Simulation summary

Task: estimate the LC-ωPBE-D3(BJ)/SMD//B3LYP-D4 result for H₂PO₄⁻-promoted hydrolytic scission of the Si–N bond of the Si3N4 model cluster Si(NH₂)₃-NHSiH₃ in water (with 3 extra explicit water molecules and 1 M etchant, via an associative route other than the lowest route identified) (remark: this method missed its lab check; ωB97M-V's Si-N barriers are far below those from measured etch rates).
Answer: Gibbs free energy of activation ΔG‡ at 25 °C for the greatest climb from the reactants or any previously reached minimum 40.0 kJ mol⁻¹

Task: estimate the r2SCAN-D4/SMD//B3LYP-D4 result for HF-mediated Si–N bond cleavage in the Si(NH₂)₃-NH₂ cluster model of SiN_x in water (with 3 extra explicit water molecules and 1 M etchant, via an associative route) (remark: this method missed its lab check; ωB97M-V's Si-N barriers are far below those from measured etch rates).
Answer: Gibbs free energy of activation ΔG‡ at 25 °C for the greatest climb from the reactants or any previously reached minimum 20.8 kJ mol⁻¹ and decadic logarithm of the Eyring–Polanyi rate per bond in s⁻¹ at 25 °C with etchant at 1 mol dm⁻³ 9.2

Task: estimate the PBE0-D3(BJ)/SMD//B3LYP-D4 result for hydrolytic Ge–N bond cleavage with H₃O⁺ in acidic aqueous solution (oxidised germanium nitride surface modelled as a Ge(OH)₃-NHGe(OH)₃ cluster) (with 3 extra explicit water molecules and 1 M etchant, via an associative route) (remark: this method missed its lab check; a lower path may exist).
Answer: Gibbs free energy of activation ΔG‡ at 25 °C for the greatest climb from the reactants or any previously reached minimum 36.0 kJ mol⁻¹ and decadic logarithm of the Eyring–Polanyi rate per bond in s⁻¹ at 25 °C with etchant at 1 mol dm⁻³ 6.5

Task: estimate the r2SCAN-D4/SMD//B3LYP-D4 result for the aqueous cleavage of the Si-Si bond of SiH2-SiH2 in the ring SiH2(SiH2)3 (a cluster model of amorphous silicon) by F⁻ (with 3 extra explicit water molecules and 1 M etchant, via an associative route) (remark: this method missed its lab check).
Answer: Gibbs free energy of activation ΔG‡ at 25 °C for the greatest climb from the reactants or any previously reached minimum 48.0 kJ mol⁻¹ and decadic logarithm of the Eyring–Polanyi rate per bond in s⁻¹ at 25 °C with etchant at 1 mol dm⁻³ 4.4

Q: What does r2SCAN-D4/SMD//B3LYP-D4 give for Si–O bond cleavage in the low-k organosilicate cluster model Si(CH₃)₃–OSiH₃ by two HF molecules in aqueous solution (adduct-free direct pathway, 1 M etchant as a preformed complex, 3 added explicit waters) (remark: this method missed its lab check)?
A: The Gibbs free energy of activation ΔG‡ at 25 °C for the greatest climb from the reactants or any previously reached minimum is 84.5 kJ mol⁻¹ and the per-bond log10 TST rate (rate in s⁻¹) for 1 M preassociated etchant at T = 25 °C is -2.0.

Q: What does ωB97M-V/SMD//B3LYP-D4 give for the aqueous oxidation of the Si-Si bond of SiH3-SiH3 (a cluster model of silicon) by H2O2 (with 3 extra water molecules treated explicitly, 1 mol L⁻¹ etchant, oxidation via a multistep mechanism) (remark: this method missed its lab check)?
A: The Gibbs free energy of activation ΔG‡ at 25 °C for the greatest climb from the reactants or any previously reached minimum is 137.9 kJ mol⁻¹, the decadic logarithm of the Eyring–Polanyi rate per bond in s⁻¹ at 25 °C with etchant at 1 mol dm⁻³ is -11.4 and the log_10 of the second-order transition-state theory rate constant per bond in M⁻¹ s⁻¹ (25 °C, dilute limit) is -11.4.

Q: What does PBE0-D3(BJ)/SMD//B3LYP-D4 give for HF₂⁻-mediated Si–Si scission of Si(GeH₃)(SiH₃)(OH)-SiH₃ (a cluster representing SiGe) in aqueous medium (with 3 extra explicit water molecules and 1 M etchant, via an associative route) (remark: this method missed its lab check; rough, as its top isn't a saddle)?
A: The Gibbs free energy of activation ΔG‡ at 25 °C for the greatest climb from the reactants or any previously reached minimum is 78.9 kJ mol⁻¹ and the decadic logarithm of the Eyring–Polanyi rate per bond in s⁻¹ at 25 °C with etchant at 1 mol dm⁻³ is -1.0.

Q: What does r2SCAN-D4/SMD//B3LYP-D4 give for rupture of the silicon–carbon bond of the low-k organosilicate model compound SiF₃-CH₃ by the OH⁻ anion in an aqueous medium (with 6 extra explicit water molecules and 1 M etchant, via an associative route) (remark: this method missed its lab check)?
A: The Gibbs free energy of activation ΔG‡ at 25 °C for the greatest climb from the reactants or any previously reached minimum is 125.2 kJ mol⁻¹ and the decadic logarithm of the Eyring–Polanyi rate per bond in s⁻¹ at 25 °C with etchant at 1 mol dm⁻³ is -9.1.

Q: What does ωB97M-V/SMD//B3LYP-D4 give for the aqueous cleavage of the Si-N bond of Si(OH)3-NHSi(CH3)3 (a cluster model of SiCN) by HF (3 further explicit waters, etchant at 1 mol/L, associative path) (remark: this method missed its lab check; ωB97M-V's Si-N barriers are far below those from measured etch rates)?
A: The Gibbs free energy of activation ΔG‡ at 25 °C for the greatest climb from the reactants or any previously reached minimum is 23.3 kJ mol⁻¹, the decadic logarithm of the Eyring–Polanyi rate per bond in s⁻¹ at 25 °C with etchant at 1 mol dm⁻³ is 8.7 and the log_10 of the second-order transition-state theory rate constant per bond in M⁻¹ s⁻¹ (25 °C, dilute limit) is 8.7.

Q: What does ωB97M-V/C-PCM//B3LYP-D4 give for HF-mediated Si–N bond cleavage in the Si(NH₂)₂(OH)-NH₂ cluster model of SiN_x in water (with 3 extra explicit water molecules and 1 M etchant, via an associative route other than the lowest route identified) (remark: this method missed its lab check; ωB97M-V's Si-N barriers are far below those from measured etch rates)?
A: The Gibbs free energy of activation ΔG‡ at 25 °C for the greatest climb from the reactants or any previously reached minimum is 26.4 kJ mol⁻¹.

Q: What does r2SCAN-D4/SMD//B3LYP-D4 give for the aqueous oxidation of the Si-H bond of SiF3-H by HO2⁻ (3 further explicit waters, etchant at 1 mol/L, multistep oxidation) (remark: this method missed its lab check)?
A: The activation free energy at 25 °C (largest rise from the reactants or any earlier minimum, on or off the pathway) is 28.8 kJ mol⁻¹ and the decadic logarithm of the Eyring–Polanyi rate per bond in s⁻¹ at 25 °C with etchant at 1 mol dm⁻³ is 7.7.

Q: What does LC-ωPBE-D3(BJ)/SMD//B3LYP-D4 give for the aqueous cleavage of the Si-N bond of SiF3-NH2 (a cluster model of silicon nitride) by F⁻ (3 further explicit waters, etchant at 1 mol/L, associative path) (remark: this method missed its lab check; rough, as its top isn't a saddle; ωB97M-V's Si-N barriers are far below those from measured etch rates)?
A: The Gibbs free energy of activation ΔG‡ at 25 °C for the greatest climb from the reactants or any previously reached minimum is 44.2 kJ mol⁻¹ and the decadic logarithm of the Eyring–Polanyi rate per bond in s⁻¹ at 25 °C with etchant at 1 mol dm⁻³ is 5.1.

Task: estimate the LC-ωPBE-D3(BJ)/SMD//B3LYP-D4 result for Si–O scission by 2 HF(aq) in the Si(OSiH₃)₃-OH cluster representing SiO₂ (extra explicit H2O: 3, etchant: 1 mol/L, preassociated, mechanism: associative, path: alternative to lowest found) (remark: this method missed its lab check).
Answer: Gibbs free energy of activation ΔG‡ at 25 °C for the greatest climb from the reactants or any previously reached minimum 70.7 kJ mol⁻¹

Task: estimate the r2SCAN-D4/SMD//B3LYP-D4 result for the aqueous cleavage of the Si-O bond of Si(OH)2-O in the ring Si(OH)2O(Si(OH)2O)2 (a cluster model of strained SiO2) by F⁻ (with 3 extra explicit water molecules and 1 M etchant, via an associative route) (remark: this method missed its lab check).
Answer: Gibbs free energy of activation ΔG‡ at 25 °C for the greatest climb from the reactants or any previously reached minimum 53.3 kJ mol⁻¹ and decadic logarithm of the Eyring–Polanyi rate per bond in s⁻¹ at 25 °C with etchant at 1 mol dm⁻³ 3.5

Task: estimate the ωB97M-V/C-PCM//B3LYP-D4 result for the aqueous cleavage of the Si-C bond of SiF3-CH3 (a cluster model of a low-k organosilicate) by water (2 further explicit waters, in pure water, associative path) (remark: this method missed its lab check).
Answer: Gibbs free energy of activation ΔG‡ at 25 °C for the greatest climb from the reactants or any previously reached minimum 162.2 kJ mol⁻¹ and log10 of the Eyring rate constant per bond (s⁻¹) in pure water at 25 °C -15.6

Task: estimate the r2SCAN-D4/SMD//B3LYP-D4 result for the aqueous cleavage of the Si-N bond of Si(OH)3-N(SiH3)2 (a cluster model of silicon nitride) by NH2OH (by its O) (with 3 extra explicit water molecules and 1 M etchant, via an associative route) (remark: this method missed its lab check; ωB97M-V's Si-N barriers are far below those from measured etch rates).
Answer: Gibbs free energy of activation ΔG‡ at 25 °C for the greatest climb from the reactants or any previously reached minimum 69.1 kJ mol⁻¹ and decadic logarithm of the Eyring–Polanyi rate per bond in s⁻¹ at 25 °C with etchant at 1 mol dm⁻³ 0.7

Task: estimate the LC-ωPBE-D3(BJ)/SMD//B3LYP-D4 result for the aqueous cleavage of the Si-O bond of Si(CH(CH3)2)(OH)2-OSiH3 (a cluster model of a low-k film or a silane's monolayer) by HF (with 3 extra explicit water molecules and 1 M etchant, via an associative route) (remark: this method missed its lab check).
Answer: Gibbs free energy of activation ΔG‡ at 25 °C for the greatest climb from the reactants or any previously reached minimum 70.5 kJ mol⁻¹ and decadic logarithm of the Eyring–Polanyi rate per bond in s⁻¹ at 25 °C with etchant at 1 mol dm⁻³ 0.4

Task: estimate the ωB97M-V/C-PCM//B3LYP-D4 result for the cleavage of the Ga–P bond by aqueous OH⁻ in the GaCl₂(H₂O)-PH₂ cluster model of GaP (3 additional explicit water molecules, 1 M etchant, hydrolysis) (remark: this method missed its lab check; the metal has fewer neighbors than in many solids, so may react far more easily than its film; the metal may hold too few waters; ωB97M-V's barriers on metals are below measured ones).
Answer: Gibbs free energy of activation ΔG‡ at 25 °C for the greatest climb from the reactants or any previously reached minimum 106.1 kJ mol⁻¹ and decadic logarithm of the Eyring–Polanyi rate per bond in s⁻¹ at 25 °C with etchant at 1 mol dm⁻³ -5.8

Q: What does PBE0-D3(BJ)/SMD//B3LYP-D4 give for the aqueous cleavage of the Si-N bond of Si(NH2)2-NH in the ring Si(NH2)2NH(SiH2NH) (a cluster model of silicon nitride) by water (3 further explicit waters, in pure water, associative path) (remark: this method missed its lab check; ωB97M-V's Si-N barriers are far below those from measured etch rates)?
A: The Gibbs free energy of activation ΔG‡ at 25 °C for the greatest climb from the reactants or any previously reached minimum is 66.5 kJ mol⁻¹ and the log10 of the Eyring rate constant per bond (s⁻¹) in pure water at 25 °C is 1.1.

Q: What does LC-ωPBE-D3(BJ)/SMD//B3LYP-D4 give for Si–Ge oxidation by HO₂⁻(aq) in SiGe modeled as the SiH₂F-GeH₃ cluster (with 3 extra water molecules treated explicitly, 1 mol L⁻¹ etchant, oxidation via a multistep mechanism) (remark: this method missed its lab check; another path, with a much lower barrier, may be taken instead; ωB97M-V's barriers for Ge and SiGe are far above those from measured etch rates)?
A: The Gibbs free energy of activation ΔG‡ at 25 °C for the greatest climb from the reactants or any previously reached minimum is 55.1 kJ mol⁻¹ and the decadic logarithm of the Eyring–Polanyi rate per bond in s⁻¹ at 25 °C with etchant at 1 mol dm⁻³ is 3.1.

Task: estimate the ωB97M-V/SMD//B3LYP-D4 result for the splitting of the germanium–oxygen bond in GeH₃-OH by an F⁻ ion in water (with 3 extra explicit water molecules and 1 M etchant, via an associative route) (remark: this method missed its lab check; rough, as its top isn't a saddle).
Answer: Gibbs free energy of activation ΔG‡ at 25 °C for the greatest climb from the reactants or any previously reached minimum 85.1 kJ mol⁻¹, decadic logarithm of the Eyring–Polanyi rate per bond in s⁻¹ at 25 °C with etchant at 1 mol dm⁻³ -2.1 and log_10 of the second-order transition-state theory rate constant per bond in M⁻¹ s⁻¹ (25 °C, dilute limit) -2.1

Q: What does PBE0-D3(BJ)/SMD//B3LYP-D4 give for the aqueous cleavage of the Si-O bond of SiF3-OSi(OH)3 (a cluster model of SiO2) by water (helped by NH4⁺) (3 further explicit waters, etchant at 1 mol/L, an alternative to the lowest path found, associative path) (remark: this method missed its lab check)?
A: The Gibbs free energy of activation ΔG‡ at 25 °C for the greatest climb from the reactants or any previously reached minimum is 42.5 kJ mol⁻¹.

Q: What does PBE0-D3(BJ)/SMD//B3LYP-D4 give for Si–O bond cleavage in Si(OSiH₃)(OH)F-OSiH₃ (a cluster model of SiO₂) by H₃PO₄ in aqueous solution (with 3 extra explicit water molecules and 1 M etchant, via an associative route) (remark: this method missed its lab check)?
A: The Gibbs free energy of activation ΔG‡ at 25 °C for the greatest climb from the reactants or any previously reached minimum is 54.5 kJ mol⁻¹ and the decadic logarithm of the Eyring–Polanyi rate per bond in s⁻¹ at 25 °C with etchant at 1 mol dm⁻³ is 3.2.

Task: estimate the PBE0-D3(BJ)/SMD//B3LYP-D4 result for cleavage of the Si–O bond in Si(CH₃)₃-OSiH₃, a molecular model of low-k organosilicate glass, by aqueous HF + H₃O⁺ (adduct-free direct pathway, 1 M etchant as a preformed complex, 3 added explicit waters) (remark: this method missed its lab check).
Answer: Gibbs free energy of activation ΔG‡ at 25 °C for the greatest climb from the reactants or any previously reached minimum 86.4 kJ mol⁻¹ and per-bond log10 TST rate (rate in s⁻¹) for 1 M preassociated etchant at T = 25 °C -2.4

Q: What does ωB97M-V/SMD//B3LYP-D4 give for silicon–oxygen bond rupture by OH⁻ together with N(CH₃)₄⁺ in water for the Si(CH₃)₃–OSiH₃ cluster representing a low-k organosilicate (with 3 extra water molecules treated explicitly, 1 mol L⁻¹ preassembled etchant, via an associative pathway) (remark: this method missed its lab check)?
A: The Gibbs free energy of activation ΔG‡ at 25 °C for the greatest climb from the reactants or any previously reached minimum is 68.4 kJ mol⁻¹ and the per-bond log10 TST rate (rate in s⁻¹) for 1 M preassociated etchant at T = 25 °C is 0.8.

Q: What does LC-ωPBE-D3(BJ)/SMD//B3LYP-D4 give for NH₃-mediated Si–N bond cleavage in the SiF₃-NHSiH₃ cluster model of SiN_x in water (with 3 extra explicit water molecules and 1 M etchant, via an associative route) (remark: this method missed its lab check; ωB97M-V's Si-N barriers are far below those from measured etch rates)?
A: The Gibbs free energy of activation ΔG‡ at 25 °C for the greatest climb from the reactants or any previously reached minimum is 53.3 kJ mol⁻¹ and the decadic logarithm of the Eyring–Polanyi rate per bond in s⁻¹ at 25 °C with etchant at 1 mol dm⁻³ is 3.5.

Task: estimate the PBE0-D3(BJ)/SMD//B3LYP-D4 result for the aqueous cleavage of the In-N bond of [In(OH)3-NH2]⁻ (a cluster model of InN in an alkali) by H2O2 (keeping its O-O bond) (3 additional explicit waters, etchant concentration 1 mol/L, via initial coordination of the entering group to the metal) (remark: this method missed its lab check; the metal has fewer neighbors than in many solids, so may react far more easily than its film; the metal may hold too few waters; ωB97M-V's barriers on metals are below measured ones).
Answer: Gibbs free energy of activation ΔG‡ at 25 °C for the greatest climb from the reactants or any previously reached minimum 34.0 kJ mol⁻¹ and decadic logarithm of the Eyring–Polanyi rate per bond in s⁻¹ at 25 °C with etchant at 1 mol dm⁻³ 6.8

Q: What does r2SCAN-D4/SMD//B3LYP-D4 give for the aqueous cleavage of the Si-Si bond of SiH3-SiH3 (a cluster model of silicon) by HF2⁻ with NH4⁺ (3 further explicit waters, etchant at 1 mol/L, its parts already together, associative path) (remark: this method missed its lab check)?
A: The Gibbs free energy of activation ΔG‡ at 25 °C for the greatest climb from the reactants or any previously reached minimum is 104.6 kJ mol⁻¹ and the per-bond log10 TST rate (rate in s⁻¹) for 1 M preassociated etchant at T = 25 °C is -5.5.

Q: What does ωB97M-V/C-PCM//B3LYP-D4 give for the aqueous cleavage of the Ge-Si bond of GeH-Si at a corner of a ten-atom cage cut from silicon and capped with H, as on a (111) face, with Si elsewhere (a cluster model of SiGe) by water (3 additional explicit water molecules, pure water, direct pathway without an adduct) (remark: this method missed its lab check; ωB97M-V's barriers for Ge and SiGe are far above those from measured etch rates)?
A: The Gibbs free energy of activation ΔG‡ at 25 °C for the greatest climb from the reactants or any previously reached minimum is 203.0 kJ mol⁻¹ and the log10 of the Eyring rate constant per bond (s⁻¹) in pure water at 25 °C is -22.8.

Q: What does ωB97M-V/SMD//B3LYP-D4 give for the aqueous cleavage of the Si-O bond of Si(OH)2-O in the ring Si(OH)2O(SiH2O)4 (a cluster model of SiO2) by water (helped by H3PO4) (second alternative to the lowest reaction path found, via an associative mechanism, 3 extra explicit waters, c(etchant) = 1 mol/L) (remark: this method missed its lab check)?
A: The Gibbs free energy of activation ΔG‡ at 25 °C for the greatest climb from the reactants or any previously reached minimum is 94.8 kJ mol⁻¹.

Task: estimate the PBE0-D3(BJ)/SMD//B3LYP-D4 result for the reaction Ti(OH)₃-OTi(OH)₃ + HO₂⁻ (aq, Ti-O cleavage, anion O-O bond kept, TiO₂ cluster model) (3 additional explicit waters, etchant concentration 1 mol/L, via initial coordination of the entering group to the metal) (remark: this method missed its lab check; the metal has fewer neighbors than in many solids, so may react far more easily than its film; the metal may hold too few waters; ωB97M-V's barriers on metals are below measured ones; forms with a further bridge, which can be much lower, were left out).
Answer: Gibbs free energy of activation ΔG‡ at 25 °C for the greatest climb from the reactants or any previously reached minimum 52.3 kJ mol⁻¹ and decadic logarithm of the Eyring–Polanyi rate per bond in s⁻¹ at 25 °C with etchant at 1 mol dm⁻³ 3.6

Q: What does ωB97M-V/C-PCM//B3LYP-D4 give for the Si–N bond-breaking step in wet etching of silicon nitride by aqueous H₃PO₄ (Si(NH₂)-NH at one corner of a Si₄(NH)₆ cage cluster, H at the others) (1 M etchant, +3 explicit H2O, direct reaction, no adduct formed) (remark: this method missed its lab check; ωB97M-V's Si-N barriers are far below those from measured etch rates)?
A: The Gibbs free energy of activation ΔG‡ at 25 °C for the greatest climb from the reactants or any previously reached minimum is 19.7 kJ mol⁻¹ and the decadic logarithm of the Eyring–Polanyi rate per bond in s⁻¹ at 25 °C with etchant at 1 mol dm⁻³ is 9.3.